First-principles data

| Compound | Space group | System | Functional | Result |
|---|---|---|---|---|
| BiSBr | - | sheet, under an in-plane biaxial strain of -0.75% | PBEsol | strain energy per atom 1.006 meV/atom; average in-plane stress σ2D (+ tensile, − compressive) -0.476 N/m |
| Ge3Si3N8 | Pm | -0.75% biaxial strain in the (100) plane | PET-MAD-S 1.6 (machine-learned potential) | strain energy per atom 1.625 meV/atom; average in-plane stress (σxx + σyy)/2 (tensile > 0) -3.099 GPa |
| LiSbSe2 | Cm, monoclinic | under biaxial strain of +3% in the (001) plane, other dimensions fixed | LDA | strain energy per atom 14.76 meV/atom; average in-plane stress (σxx + σyy)/2 (tensile > 0) 3.239 GPa |
| ordered Ga0.6Al0.4Sb | R3m, rhombohedral | [11-20] axis strained uniaxially by -1.5% | MACE-MPA-0 (machine-learned potential) | strain energy per atom 1.486 meV/atom; σ (uniaxial, tension positive) -1.064 GPa |
| Ga2AsSb | Pmc21 | +2% uniaxial strain along [100], other dimensions held | PBE | strain energy per atom 2.854 meV/atom; σ (uniaxial, tension positive) 1.796 GPa |
| Na2PdC2 | P-3m1 | +2.4% biaxial strain in the (0001) plane | WC | strain energy per atom 4.293 meV/atom; average in-plane stress (σxx + σyy)/2 (tensile > 0) 1.516 GPa |
| quartz-type GeO2 | - | -1.2% isotropic strain within the (0001) plane | rigid-ion Morse (force field) | strain energy per atom 0.598 meV/atom; average in-plane stress (σxx + σyy)/2 (tensile > 0) -0.493 GPa |
| Co5Cu3 | P-6m2, hexagonal | +2.4% isotropic strain within the (0001) plane | SevenNet-l3i5 (machine-learned potential) | strain energy per atom 13.21 meV/atom; average in-plane stress (σxx + σyy)/2 (tensile > 0) 7.713 GPa |
| TiPtSi | Pnma, orthorhombic | +0.8% isotropic strain within the (001) plane | r²SCAN | strain energy per atom 2.161 meV/atom; average in-plane stress (σxx + σyy)/2 (tensile > 0) 2.811 GPa |
| Ba2TiSnO6 | Amm2, orthorhombic | [100] axis strained uniaxially by +2.4% | PBEsol | strain energy per atom 5.098 meV/atom; σ (uniaxial, tension positive) 5.117 GPa |
| 3C-SiC | - | -1% isotropic strain within the (001) plane | EDIP (force field) | strain energy per atom 2.913 meV/atom; average in-plane stress (σxx + σyy)/2 (tensile > 0) -4.570 GPa |
| orthorhombic tridymite (SiO2) | C2221, orthorhombic | [010] axis strained uniaxially by +3% | Tersoff (force field) | strain energy per atom 4.092 meV/atom; σ (uniaxial, tension positive) 2.896 GPa |
| Li2TaSbO6 | R3 | +2.4% biaxial strain in the (11-20) plane | SevenNet-0 (machine-learned potential) | strain energy per atom 10.57 meV/atom; average in-plane stress (σxx + σyy)/2 (tensile > 0) 6.318 GPa |
| In3GaAl2Sb6 | Cm, monoclinic | [100] axis strained uniaxially by +2.4% | SevenNet-l3i5+D3(BJ) (machine-learned potential) | strain energy per atom 2.526 meV/atom; σ (uniaxial, tension positive) 1.069 GPa |
| FeCo2Si | Fm-3m, cubic | under biaxial strain of +1% in the (001) plane, other dimensions fixed | MACE-MPA-0 (machine-learned potential) | strain energy per atom 3.236 meV/atom; average in-plane stress (σxx + σyy)/2 (tensile > 0) 4.577 GPa |
| CoNi2Al3 | P4/mmm, tetragonal | strained +2.25% in shear between [100] and [001] | PET-MAD-S 1.6 (machine-learned potential) | strain energy per atom 2.546 meV/atom; σ_shear 3.145 GPa |